Calculations on Au-197 Mossbauer data on YPd3AuB [P6/mmm, hexagonal] with r2SCAN meta-GGA yield a gold quadrupole splitting Δ of -2.60 mm/s, an EFG tensor eigenvalue Vzz for Au of -24.5 ×10²¹ V/m² and a (Vxx − Vyy)/Vzz at the Au site of 0.00. Calculations on conduction electrons in 19H-SiC with HSE06+SOC yield a maximum S²σ/τ at 300 K of 6.3 ×10¹⁰ W/(m K² s), a maximum S²σ/τ at 600 K of 18 ×10¹⁰ W/(m K² s) and a maximum S²σ/τ at 900 K of 33 ×10¹⁰ W/(m K² s). Calculations on FeAl2Si2 [C2/m, monoclinic] with r2SCAN meta-GGA yield a bare plasma frequency ωpl of 3.69 eV, a Fermi-surface rms average of vF of 5.26 ×10⁵ m/s, a product of electrical resistivity ρ and carrier mean free path λ of 20.0 ×10⁻¹⁶ Ω m², a minimum plasma energy ħω_p of 3.16 eV, a maximum plasma energy ħω_p of 3.99 eV and a ρλ along the most favorable axis of 16.7 ×10⁻¹⁶ Ω m². Calculations on Ti4Mn3Co [P4/mmm, tetragonal] with r2SCAN meta-GGA yield a mean Co spin magnetic moment including the spin polarization it induces of 0.98 Bohr magnetons. With r2SCAN meta-GGA, we obtain for Y2IrAgGa4 [Amm2, orthorhombic] an EFG tensor eigenvalue Vzz for Ir of 12.2 ×10²¹ V/m², a (Vxx − Vyy)/Vzz at the Ir site of 0.57, an unsigned quadrupole coupling constant (QCC) of Ir of 240 MHz and a highest NQR transition frequency for Ir of 126 MHz. Calculations on RbMnRhCl6 [P312, trigonal] with r2SCAN+SOC yield an orbital contribution to the Mn magnetic moment with spins oriented along the c axis of 0.005 Bohr magnetons and an orbital magnetic moment of manganese with spins along [1 −1 0] of 0.004 Bohr magnetons. With r2SCAN meta-GGA, we obtain for RhPt2Au [P4/mmm] an EFG tensor eigenvalue Vzz for Pt of 0.73 ×10²¹ V/m², a (Vxx − Vyy)/Vzz at the Pt site of 0.00, an EFG tensor eigenvalue Vzz for Au of 1.78 ×10²¹ V/m², a (Vxx − Vyy)/Vzz at the Au site of 0.00, an unsigned quadrupole coupling constant (QCC) of Au of 23.6 MHz and a highest NQR transition frequency for Au of 11.8 MHz. Calculations on Au-197 Mossbauer data on AuSc7S5 [Cmcm, orthorhombic] with r2SCAN meta-GGA yield a gold quadrupole splitting Δ of -2.19 mm/s, an EFG tensor eigenvalue Vzz for Au of -18.6 ×10²¹ V/m² and a (Vxx − Vyy)/Vzz at the Au site of 0.84. With r2SCAN meta-GGA, we obtain for Cu2GaRuO4 [P-3m1, trigonal] a valence band edge splitting ΔEv between spin channels of 0.30 eV and an opposite-spin CBM relative to the overall CBM of 0.71 eV. With HSE06 hybrid DFT, we obtain for Fe on the In site in InP a charge-state transition level (0/-) referenced to the VBM of 0.58 eV and a charge-state transition level (0/-) under the CBM of 0.84 eV. Experimentally, InP (F-43m) has a defect level above the valence band of 0.7 eV (for Fe, deep acceptor) and a defect level below the conduction band of 0.66 eV (for Fe, deep acceptor, electrical transport). With r2SCAN meta-GGA, we obtain for Cr2CoIr [Pmm2, orthorhombic] an unsigned quadrupole coupling constant (QCC) of Ir of 185 MHz and a highest NQR transition frequency for Ir of 104 MHz. Calculations on IrPd3Pt12 [P4/mmm, tetragonal] with r2SCAN meta-GGA yield an EFG tensor eigenvalue Vzz for Ir of 2.21 ×10²¹ V/m², a (Vxx − Vyy)/Vzz at the Ir site of 0.00, an unsigned quadrupole coupling constant (QCC) of Ir of 43.6 MHz and a highest NQR transition frequency for Ir of 21.8 MHz. With DD-RSH-CAM, we obtain for interstitial Sb in Ca2Sb2O7 [Imma] (remark: further charges may be stable) a charge-state transition level (2+/+) under the CBM of 0.26 eV. With r2SCAN meta-GGA, we obtain for amorphous In17Te83 a static relative permittivity of 31.465. Calculations on the 197Au Mössbauer spectrum of Y2AuSn3 [Fmmm] with r2SCAN meta-GGA yield a gold quadrupole splitting Δ of 1.02 mm/s, an EFG tensor eigenvalue Vzz for Au of 8.45 ×10²¹ V/m² and a (Vxx − Vyy)/Vzz at the Au site of 0.92. With r2SCAN+U+rVV10 shifted to the HSE06 gap, we obtain for K2Fe2Cl7 [C2/m] a maximum theoretical PV efficiency for a 0.5-micrometer-thick absorber (direct absorption only) of 6.8 %. Calculations on CaSO4 [P6422] (at 300 K) with r2SCAN meta-GGA yield a heat-capacity-weighted anharmonic linewidth (% of frequency) of 2.4. With r2SCAN meta-GGA, we obtain for BaAg2F8 [I-4] a square root of the per-axis mean-square displacement (MSD) of Ag at 298 K of 0.145 Å, a square root of the per-axis mean-square displacement (MSD) of Ba at 298 K of 0.138 Å and a square root of the per-axis mean-square displacement (MSD) of F at 298 K of 0.188 Å. With r2SCAN+rVV10, we obtain for RbAg2IrCl6 [R-3] an EFG tensor eigenvalue Vzz for Ir of 0.66 ×10²¹ V/m², a (Vxx − Vyy)/Vzz at the Ir site of 0.00, an unsigned quadrupole coupling constant (QCC) of Ir of 13.0 MHz and a highest NQR transition frequency for Ir of 6.48 MHz. Calculations on La4SnSi3 [Cm, monoclinic] with r2SCAN meta-GGA yield a worst-axis ρ0λ of 36.3 ×10⁻¹⁶ Ω m². With r2SCAN meta-GGA, we obtain for CaIrCu [Imma] an EFG tensor eigenvalue Vzz for Ir of -20.4 ×10²¹ V/m² and a (Vxx − Vyy)/Vzz at the Ir site of 0.04. Calculations on HfSSe on PdSe2 with r2SCAN+rVV10 yield an interlayer dipole step of 0.028 eV. Calculations on valence-band holes in Bi(SO4)F [C2/m, monoclinic] with HSE06+SOC yield a thermopower S with 1e+18 carriers/cm³ at 300 K of 649 uV/K, a thermopower S with 1e+19 carriers/cm³ at 300 K of 451 uV/K, a thermopower S with 1e+20 carriers/cm³ at 300 K of 255 uV/K and a thermopower S with 1e+21 carriers/cm³ at 300 K of 79 uV/K. With r2SCAN+SOC, we obtain for TlGdMo2O8 [P-3m1, trigonal] a magnetocrystalline anisotropy energy per unit volume of -0.080 MJ/m³ and a magnetic anisotropy ΔE of -0.12 meV per magnetic atom. Calculations on Ca3Al2Si3O12 [Ia-3d, cubic] (at 300 K) with r2SCAN meta-GGA yield an upper cut-off frequency enclosing 50% of the integrated spectral thermal conductivity κ(ω) for 100 nm grains of 124 cm-1 and an upper cut-off frequency enclosing 90% of the integrated spectral thermal conductivity κ(ω) for 100 nm grains of 283 cm-1. With r2SCAN with HSE06 band edges, we obtain for Sc on Mg's site in magnesite (MgCO3) [R-3c] a charge-state transition level (-/2-) under the CBM of 0.19 eV. Calculations on Ruddlesden-Popper Sr2TiO4 (on the r2SCAN structure) with G0W0 from HSE06 yield a calculated Eg (direct) of 4.44 eV. Calculations on Ca3HgI8 [R-3m] with r2SCAN+rVV10 yield an unsigned quadrupole coupling constant (QCC) of Hg of 1.82 MHz and a highest NQR transition frequency for Hg of 0.933 MHz. Calculations on Fe3Ni3Pt2 [Pmmm, orthorhombic] with r2SCAN+SOC yield an orbital contribution to the Pt magnetic moment with spins oriented along the c axis of 0.092 Bohr magnetons and an orbital moment of Pt for a-axis magnetisation of 0.086 Bohr magnetons. With r2SCAN meta-GGA, we obtain for ZrNb(PO4)3 [R3c, rhombohedral] (at 300 K) a median speed of heat-carrying phonons of 2.4 km s⁻¹. Calculations on N on the Se site in paraguanajuatite (Bi2Se3) (site 6c at 0 0 0.21) with HSE06 hybrid DFT yield a charge-state transition level (3+/-) referenced to the VBM of 0.21 eV and a charge-state transition level (3+/-) under the CBM of 0.66 eV. With r2SCAN+SOC, we obtain for Nb2Fe3Ga [P63/mmc, hexagonal] an orbital contribution to the Nb magnetic moment with spins oriented along the c axis of -0.002 Bohr magnetons, an orbital contribution to the Fe magnetic moment with spins oriented along the c axis of 0.049 Bohr magnetons and an orbital moment of Fe for a-axis magnetisation of 0.052 Bohr magnetons.